r²SCAN predicts that Ni$_2$TiIn (space group P4/mmm) has an electrons per atom (filled shells, Ni 3d) of 8.9, a band centre from the Fermi level (filled shells, Ni 3d) of -2.12 eV, an electrons per atom (filled shells, Ti 3d) of 2.9, a band centre from the Fermi level (filled shells, Ti 3d) of -2.42 eV, an electrons per atom (filled shells, In 5s) of 1.1 and a band centre from the Fermi level (filled shells, In 5s) of -6.44 eV.
r²SCAN gives Hf$_2$RhGa$_2$ (space group C2/m) a mean Bader basin volume (Hf) of 15.1 Å³, a mean Bader basin volume (Rh) of 21.1 Å³ and a mean Bader basin volume (Ga) of 18.3 Å³.
r²SCAN gives K4Nb2Si8O23 (space group P-1) a mean Bader charge (K) of 0.90 e, a mean Bader charge (Nb) of 2.93 e, a mean Bader charge (Si) of 3.34 e and a mean Bader charge (O) of -1.57 e.
r²SCAN gives HoReB4 (space group Pbam) an electrons per atom (filled shells, Ho 5d) of 2.1, a band centre from the Fermi level (filled shells, Ho 5d) of -4.42 eV, an electrons per atom (filled shells, Re 5d) of 5.7, a band centre from the Fermi level (filled shells, Re 5d) of -3.74 eV, an electrons per atom (filled shells, B 2p) of 2.5 and a band centre from the Fermi level (filled shells, B 2p) of -5.12 eV.